1. gallium(III) nitride, (H_{i} + Mn_{Ga}) complex, charge +1, Cs symmetry, local vibrational mode: the 2nd highest of 4, a bend or wag of H across its bond to N: r²SCAN (remark: may lie within the host's longitudinal optical band) isotope shift of the harmonic wavenumber (¹⁵N in place of ¹⁴N at an N 1.02 Å from the defect's H) -5.6 cm-1
2. beta-gallia, (V_{O} + Mg_{Ga}) complex, charge -1, on the O site with 3 Ga at 1.84 to 1.94 Å and the Ga site with 6 O at 1.94 to 2.07 Å: r²SCAN (remark: such values missed their lab check, which had only other elements) initial-state Ga 2p binding-energy shift from the perfect crystal (mean over 2 atoms 2.4 Å from the defect's centre) -0.22 eV
3. atomic N adsorbed on β-Si3N4(0001) with 6.0 F and 6.0 NH per nm², coverage 0.67 per nm²: rev-vdW-DF2//r2SCAN+rVV10 (remark: not checked against measurements; a bond of the surface opens) adsorption energy (negative if bound) -1.68 eV, adsorption energy (against half a free N2 molecule) 3.48 eV
4. the reaction CH3CCHCCH3* → CH3CCHCCH2* + H* on Al-terminated θ-CuAl2(001): RPBE//rev-vdW-DF2 (remark: not checked against measurements) reaction energy (each species adsorbed separately) 0.11 eV
5. B2 RhAl in Pm-3m, r2SCAN structure: r²SCAN mean Fermi velocity 8.76 ×10⁵ m/s
6. amorphous Ga-Zn oxide (Ga:Zn = 2:1), O atom (bonded to 2 Ga and 2 Zn; 3.82 Å from the defect) at interstitial H (charge -1; as a hydroxyl; nearest metals Ga at 2.4 Å, Ga at 2.4 Å, Ga at 2.5 Å, Ga at 2.5 Å and Ga at 2.6 Å): LAK on r2SCAN geometries (remark: such values missed their lab check; a learned potential made the glass; metals trap two of the electrons, and in HSE06 such forms are almost never as stable as charge +1) quadrupole coupling C_Q of ¹⁷O -2.78 MHz
7. the aqueous conversion of [Sb(OH)(H2O)4]²⁺ (distorted square pyramidal, singlet) to [Sb(OH)(H2O)5]²⁺ (pentagonal pyramidal, singlet), balanced by liquid water: LC-ωPBE-D3(BJ)/SMD//B3LYP-D4 with no outer waters (remark: not checked against measurements) standard Gibbs energy change at 25 °C 2.7 kJ/mol
8. anatase TiO2 with 1 N for O and 1 F for O in 8 formula units, lowest arrangement found, stress-free, space group Cmm2, the ideal anatase cell's axes a ≤ b: GGA-PBEsol (remark: the same calculation in PBEsol on the r2SCAN+rVV10 structure missed its lab check) optical permittivity along a 6.77, optical permittivity along b 6.85, optical permittivity along c 6.31